rhombohedral PtCrNa4F12 (R-3m); r2SCAN (remark: doubtful); electronic density of states near the Fermi level (within about 0.4 eV) 0.246 states/eV per atom; electron spin polarization in an energy window around EF 82.72 %
monoclinic PtHfS4 (P2/m), +1.5% biaxial strain in the (100) plane; PET-MAD-S 1.6+D3(BJ) (machine-learned potential); mean atomic volume 20.8 Å^3/atom